We ran DFT (LDA) on I substituting for Te in Pb2SnSe2Te (P-3m1) (1 in 4) (remark: doubtful: it includes the strain energy of another functional's geometry) and found that its substitutional energy is -0.32 eV.
We ran PET-MAD-S 1.6 (machine-learned potential) on Ag5AuSn4Sb4 (P-1) and found that its bulk modulus is 60 GPa.
We ran DFT (r2SCAN) on the (010) facet of intermetallic AuZn$_{5}$ (P2$_{1}$/m) (film thickness 16.0 Å) and found that its work function φ is 4.18 eV.
We ran DFT (PBEsol) on Zn substituting for Na in KNaOsCl6 (P312) (1 in 6) and found that its net spin magnetisation per cell is 11 μ_B and its largest on-site spin moment is 1.195 μ_B.
We ran DFT (r2SCAN) on Cu$_{4}$Hg$_{2}$Si$_{2}$Te$_{5}$S$_{3}$ (P1) and found that its E$_{f}$ is -0.25 eV/atom.
We ran rVV10 on CoTeBr (Cm) (remark: doubtful: it relaxed to a cell whose proportions differ from the given one's by over 8%) and found that its calculated widest gap in the density of states around E$_{F}$ is 0.523 eV and its calculated electronic gap between occupied and empty levels is 0.523 eV.
When the $\mathrm{V_{S}}^{×}$ defect (site 7 of 7) in CdZn$_{7}$S$_{7}$Se (Pm) (relative to the pure elements, supercell of 32 atoms) is calculated with MACE-MPA-0+D3(BJ) (machine-learned potential), the defect formation energy is 3.81 eV.
We ran hybrid DFT (HSE06) on the (010) surface of Ga3AlSeTe5 (Cm) (6.2 Å film) and found that its surface energy σ is 0.32 J/m².